Ta$_5$Si$_3$N (P6$_3$/mcm), temperature: 800, phases: crystal by DFT (r2SCAN) => volume of the crystal at 800 K, by ab initio dynamics 14.56 Å³ per atom
Ba3Bi2O8 (R-3m) by DD-r2SCANH with spin-orbit coupling => calculated band gap 3.9 eV
C40 tantalum digermanide, (0001) surface by DFT (r2SCAN) => work function 4.4 eV
Ca$_7$InV$_8$O$_{16}$ (C2) by hybrid DFT (HSE06) => net magnetic moment 0.0 μB/atom